{"formula": "B1 barium oxide", "expt.": "smallest direct gap 3.98 eV (NaCl type, single crystal, 2 K, direct gap at X point)", "xc": "HSE06@PBE", "calculated direct band gap [eV]": 3.497}
{"formula": "SnSeTe", "case": "nanosheet", "xc": "PBE", "N(E) within ~0.2 eV of EF [states/eV per atom]": 0.266}
{"formula": "orthorhombic Ba3HfZr2O9", "sg": "Cmmm, no. 65", "case": "-0.5% (001) biaxial strain", "xc": "PBE", "calculated energy gap [eV]": 3.22}
{"formula": "calcite-type indium borate", "case": "under biaxial strain of -4.5% in the (10-10) plane, other dimensions fixed", "xc": "r²SCAN", "remark": "doubtful", "energy difference ΔE with respect to the unstrained lattice [meV per atom]": 59.66}
{"formula": "Si3CGe2", "sg": "Imm2", "case": "+1.5% biaxial strain in the (001) plane", "xc": "SevenNet-l3i5 (machine-learned potential)", "remark": "doubtful: it relaxed to a cell whose proportions differ from the given one's by over 8%", "energy difference ΔE with respect to the unstrained lattice [meV per atom]": 2.873, "mean biaxial stress (tension positive) [GPa]": 1.736}
{"formula": "tetragonal RuIrCuPt", "sg": "P4mm, no. 99", "xc": "PBEsol", "formation energy from the elements [eV per atom]": -0.04}
{"formula": "orthorhombic Ni3Cu3Sn2", "sg": "Pmm2, no. 25", "case": "+1% uniaxial deformation along [001]", "xc": "PBE", "calculated energy gap [eV]": 0.00}
{"formula": "trigonal Y2InGa3N6", "sg": "P31m, no. 157", "xc": "PBEsol", "volume per atom [Å³/atom]": 14.2}